DFT results

amorphous In-Zn oxide (In:Zn = 1:2), metal with a share of the trapped electrons at an O vacancy (charge 0) | HSE06 on r2SCAN geometries (remark: such values missed their lab check; a learned potential made the glass; some sites may ionize in a larger cell; some sites aren't minima in HSE06; some sites include a lasting rearrangement of the glass) | mean abs(C_Q) of ⁶⁷Zn for 23 sites with Zn as that atom 24.6 MHz | min abs(C_Q) of ⁶⁷Zn over 23 sites where the atom is Zn 5.8 MHz | highest absolute value of C_Q(⁶⁷Zn) across 23 Zn-occupied sites 55.4 MHz | 1σ width of the distribution of zinc-67 quadrupolar coupling (C_Q) magnitudes over 23 Zn sites 14.3 MHz | ⟨abs(C_Q)⟩ of ⁶⁷Zn over 3 sites bonded to 2 O 42.4 MHz | ⟨abs(C_Q)⟩ of ⁶⁷Zn over 19 sites bonded to 3 O 21.4 MHz
a-InGaZnO (In:Ga:Zn = 2:1:2), nearest metal to an H on metal at an O vacancy holding two H (charge 0) | LAK on r2SCAN geometries (remark: such values missed their lab check; a learned potential made the glass; most sites include a lasting rearrangement of the glass) | mean abs(C_Q) of ⁶⁷Zn for 4 sites with Zn as that atom 23.6 MHz | min abs(C_Q) of ⁶⁷Zn over 4 sites where the atom is Zn 12.2 MHz | highest absolute value of C_Q(⁶⁷Zn) across 4 Zn-occupied sites 31.1 MHz | 1σ width of the distribution of zinc-67 quadrupolar coupling (C_Q) magnitudes over 4 Zn sites 8.2 MHz
amorphous InGaZnO4 cooled from the melt at 3 K/ps, nearest metal to an H on metal at an O vacancy holding one H (charge -1; with two electrons trapped on metals) | r2SCAN meta-GGA (remark: such values missed their lab check; a learned potential made the glass; some sites may ionize in a larger cell; some sites include a lasting rearrangement of the glass; most sites are probably less stable than at charge +1) | mean abs(C_Q) of ⁶⁷Zn for 14 sites with Zn as that atom 21.8 MHz | min abs(C_Q) of ⁶⁷Zn over 14 sites where the atom is Zn 14.1 MHz | highest absolute value of C_Q(⁶⁷Zn) across 14 Zn-occupied sites 37.6 MHz | 1σ width of the distribution of zinc-67 quadrupolar coupling (C_Q) magnitudes over 14 Zn sites 7.6 MHz | average of abs(C_Q) for zinc-67 over the 11 sites where it is bound to 3 O and 1 H 21.6 MHz | average of abs(C_Q) for zinc-67 over the 3 sites where it is bound to 4 O and 1 H 22.6 MHz
amorphous gallium zinc oxide with an atomic Ga:Zn ratio of 1:2, nearest metal to an H on metal at an O vacancy holding one H (charge +1) | HSE06 on r2SCAN geometries (remark: such values missed their lab check; a learned potential made the glass; some sites include a lasting rearrangement of the glass) | mean abs(C_Q) of ⁶⁷Zn for 5 sites with Zn as that atom 18.0 MHz | min abs(C_Q) of ⁶⁷Zn over 5 sites where the atom is Zn 13.6 MHz | highest absolute value of C_Q(⁶⁷Zn) across 5 Zn-occupied sites 20.5 MHz | 1σ width of the distribution of zinc-67 quadrupolar coupling (C_Q) magnitudes over 5 Zn sites 3.1 MHz | average absolute value of e²qQ/h (C_Q) for ⁷¹Ga at 16 such sites occupied by gallium 17.7 MHz | smallest magnitude of the ⁷¹Ga quadrupole coupling constant C_Q over 16 sites where the metal is Ga 9.2 MHz